Calculated properties

* body-centered cubic Ta, substitutional Zr impurity, 1 in 32: GGA-PBE cell length a 3.327 Å, average of the 8 shortest interatomic distances from the doping site 2.926 Å, relative change in volume per atom 0.617 %
* tetragonal zirconium oxide (ZrO₂) (P4₂/nmc), Ta substitutional on Zr, 25% Ta: GGA-PBEsol cell length a 3.583 Å, unit-cell edge length c 5.139 Å, average of the 4 shortest interatomic distances from the doping site 1.984 Å, relative change in volume per atom -0.943 %
* KLaTi2O6 (Cm), In substituting for Ti (site 2 of 2), 1 in 6: GGA-PBE cell length a 5.654 Å, b lattice parameter 5.650 Å, unit-cell edge length c 7.985 Å, average of the 6 shortest interatomic distances from the doping site 2.151 Å, relative change in volume per atom 3.736 %
* trigonal indium gallium nitride (InGa₃N₄) (P3m1), C substitutional on N (site 3 of 4), 6.25% C: GGA-PBEsol cell length a 3.264 Å, unit-cell edge length c 10.78 Å, average of the 4 shortest interatomic distances from the doping site 1.977 Å, relative change in volume per atom 0.633 %
* cubic WSBr (F4̄3m), Te substitutional on Br, 12.5% Te: GGA-PBE cell length a 10.11 Å, average of the 3 shortest interatomic distances from the doping site 2.817 Å, relative change in volume per atom 1.338 %
* rhombohedral zinc gallium oxide (Zn₃Ga₂O₆) (R3m), N substitutional on O (site 5 of 6), 5.56% N: GGA-PBE cell length a 3.248 Å, unit-cell edge length c 42.02 Å, average of the 4 shortest interatomic distances from the doping site 2.062 Å, relative change in volume per atom 0.333 %
* orthorhombic gallium aluminum arsenide (Ga₃AlAs₄) (Pmm2), Ge substitutional on Al, 1 in 4: GGA-PBEsol cell length a 4.035 Å, b lattice parameter 8.071 Å, unit-cell edge length c 5.711 Å, average of the 4 shortest interatomic distances from the doping site 2.507 Å, relative change in volume per atom 1.027 %
* monoclinic manganese mercury selenide (MnHgSe₂) (Cm), Cr substitutional on Mn, 1 in 8: GGA-PBE cell length a 7.376 Å, b lattice parameter 4.301 Å, unit-cell edge length c 7.360 Å, average of the 4 shortest interatomic distances from the doping site 2.530 Å, relative change in volume per atom -0.212 %